DFT results

monoclinic HfO$_2$ (space group No. 14), nitrogen in an interstitial position complexed with niobium at the hafnium position, charge -1, spin 1/2, about C1 symmetry, nucleus: Hf with 7 O at 2.02 to 2.28 Å, 3.28 Å from the atom with the most spin / DD-PBE0 on HSE06 geometries (remark: hardly checked against measurements for such a metal; this charge is never the stable one; the isotropic part lacks core polarization) / Hf-177 isotropic HFCC 7.16 MHz / ¹⁷⁷Hf dipolar HFC A$_{dip}$ (A∥ = A$_{iso}$ + 2A_dip) 0.25 MHz